First-principles data

Task: estimate the PET-OMat-S (machine-learned potential) result for a neutral vacancy on the Se sublattice (site 1 of 5) in a sheet of Ga5InTeSe5 (36-atom supercell, referenced to the pure elements).
Answer: formation energy 2.4 eV

Task: estimate the r²SCAN result for a neutral Sb vacancy (site 3 of 3) in In5GaSb6 [P1] (36-atom cell, from the pure elements) (remark: doubtful).
Answer: formation energy 2.7 eV

Q: What does HSE06 give for a neutral vacancy on the Ru sublattice (next to 9 Al, 1 Ni and 4 Ru) in orthorhombic Al6AgNiRu2 [Amm2] (30-atom supercell, referenced to the pure elements) (remark: doubtful: it includes the strain energy of another functional's geometry)?
A: The formation energy is 2.7 eV.

Task: estimate the MACE-MPA-0 (machine-learned potential) result for neutral antisite Ta on the Zn sublattice in hexagonal Zn6TaTi2 [P6/mmm] (27-atom supercell, referenced to the pure elements).
Answer: formation energy 0.9 eV

Task: estimate the AM05 result for a neutral Nb interstitial in Mg2Nb2O7 [P-1] (44-atom cell, from the pure elements) (remark: doubtful: it includes the strain energy of another functional's geometry).
Answer: formation energy 1.8 eV

Q: What does r2SCAN+D3(BJ) give for a neutral vacancy on the Se sublattice (site 3 of 7) in monoclinic ordered HfS0.25Se1.75 [Pm] (24-atom supercell, referenced to the pure elements)?
A: The formation energy is 4.2 eV.

Task: estimate the HSE06 result for the neutral Tl self-interstitial in monoclinic Tl3SCl [C2/m] (30-atom supercell, referenced to the pure elements) (remark: doubtful: it includes the strain energy of another functional's geometry).
Answer: formation energy 1.3 eV

Task: estimate the MACE-MPA-0 (machine-learned potential) result for a neutral vacancy on the In sublattice in trigonal In3Cu2Y3 [P31m] (24-atom supercell, referenced to the pure elements).
Answer: formation energy 1.7 eV

Q: What does mBEEF give for a neutral vacancy on the Se sublattice (site 3 of 7) in trigonal Ga6In2Se7S [P3m1] (48-atom supercell, referenced to the pure elements) (remark: doubtful: it includes the strain energy of another functional's geometry)?
A: The formation energy is 2.9 eV.

Q: What does PET-MAD-S 1.6 (machine-learned potential) give for neutral antisite In on the As sublattice (site 3 of 3) in triclinic Ga2In4As3Sb3 [P1] (36-atom supercell, referenced to the pure elements)?
A: The formation energy is 2.1 eV.

Task: estimate the LDA result for a neutral vacancy on the P sublattice (site 4 of 4) in monoclinic Al7GaN4P4 [Cm] (48-atom supercell, referenced to the pure elements) (remark: doubtful: it includes the strain energy of another functional's geometry).
Answer: formation energy 1.9 eV

Q: What does r2SCAN+D4 give for a neutral vacancy on the Cd sublattice (site 3 of 3) in orthorhombic Zn2Cd3S4Te [Imm2] (30-atom supercell, referenced to the pure elements)?
A: The formation energy is 4.1 eV.

Task: estimate the r²SCAN result for a neutral P vacancy (site 2 of 2) in Sr8AsP5 [I-4] (28-atom cell, from the pure elements).
Answer: formation energy 0.1 eV

Task: estimate the HSE06 result for a neutral Nb-on-Ta antisite (site 2 of 2) in Ta2Nb3VC3 [P3m1] (36-atom cell, from the pure elements) (remark: doubtful: it includes the strain energy of another functional's geometry).
Answer: formation energy 0.2 eV

Task: estimate the r²SCAN result for a neutral vacancy on the Nb sublattice (site 2 of 3) in monoclinic TiNb3Hf3C7 [Cm] (42-atom supercell, referenced to the pure elements).
Answer: formation energy 6.3 eV

Task: estimate the r²SCAN result for a neutral vacancy on the Ta sublattice in orthorhombic ordered Ta0.5Nb0.5W [Pmmm] (32-atom supercell, referenced to the pure elements).
Answer: formation energy 3.7 eV

Q: What does PBEsol give for a neutral Cr vacancy in Cr2TiO4 [Fddd] (28-atom cell, from the pure elements) (remark: doubtful)?
A: The formation energy is 1.5 eV.

Q: What does WC give for a neutral Ba vacancy (15-fold site) in Ba2YB2O6Cl [P21/m] (48-atom cell, from the pure elements) (remark: doubtful: it includes the strain energy of another functional's geometry)?
A: The formation energy is 9.6 eV.

Task: estimate the MEAM (force field) result for a neutral Al vacancy (site 2 of 2) in dhcp Al [P63/mmc] (36-atom cell, from the pure elements).
Answer: formation energy 0.7 eV

Task: estimate the SCAN result for a neutral As-on-Sb antisite (site 2 of 5) in Ga5Al2As2Sb5 [P1] (28-atom cell, from the pure elements) (remark: doubtful: it includes the strain energy of another functional's geometry).
Answer: formation energy -0.4 eV

Task: estimate the PBEsol result for a neutral vacancy on the Ga sublattice (5-fold site) in tetragonal Ga3NiPt4Sr2 [P-4m2] (30-atom supercell, referenced to the pure elements).
Answer: formation energy 1.9 eV

Q: What does PBEsol give for neutral H in an interstitial position in triclinic AlGa3As2Sb2 [P1] (32-atom supercell, referenced to the pure elements)?
A: The formation energy is 1.2 eV.

Q: What does MACE-MPA-0 (machine-learned potential) give for the neutral Si self-interstitial in triclinic ordered Sn0.1Ge0.1Si0.8 [P1] (30-atom supercell, referenced to the pure elements)?
A: The formation energy is 2.5 eV.

Task: estimate the BEEF-vdW result for a neutral La interstitial in LaPdBi2 [C2/m] (32-atom cell, from the pure elements) (remark: doubtful: it includes the strain energy of another functional's geometry).
Answer: formation energy 1.3 eV

Task: estimate the HSE06 result for a neutral W-on-Mo antisite in WMoCrC3 [P3m1] (24-atom cell, from the pure elements) (remark: doubtful: it includes the strain energy of another functional's geometry).
Answer: formation energy -0.1 eV

Task: estimate the HSE06 result for neutral antisite Hf on the Al sublattice in monoclinic Al2InNiRh2Hf3 [Cm] (27-atom supercell, referenced to the pure elements) (remark: doubtful: it includes the strain energy of another functional's geometry).
Answer: formation energy 1.4 eV

Q: What does r²SCAN give for neutral Cu in an interstitial position in orthorhombic Zn7Se6Te [Imm2] (28-atom supercell, referenced to the pure elements)?
A: The formation energy is 2.7 eV.

Task: estimate the r2SCAN+SOC result for neutral antisite Au on the Zn sublattice in rhombohedral Zn2Au2Pd [R-3m] (35-atom supercell, referenced to the pure elements) (remark: doubtful: it includes the strain energy of another functional's geometry).
Answer: formation energy 0.8 eV

Q: What does PBEsol give for a neutral Zn vacancy (next to 1 S and 3 Se) in Zn5SSe2Te2 [Cm] (30-atom cell, from the pure elements)?
A: The formation energy is 2.8 eV.

Task: estimate the PET-OMat-S (machine-learned potential) result for a neutral vacancy on the Rh sublattice in triclinic In3Rh2La3 [P-1] (32-atom supercell, referenced to the pure elements).
Answer: formation energy 1.4 eV

Task: estimate the HSE06 result for a neutral vacancy on the Pd sublattice (site 1 of 5) in tetragonal InPd14Sb [P4/mmm] (32-atom supercell, referenced to the pure elements) (remark: doubtful: it includes the strain energy of another functional's geometry).
Answer: formation energy 1.6 eV

Task: estimate the SG4 result for a neutral vacancy on the W sublattice (next to 8 W) in tetragonal Mo2W5Nb [I4/mmm] (32-atom supercell, referenced to the pure elements) (remark: doubtful: it includes the strain energy of another functional's geometry).
Answer: formation energy 4.5 eV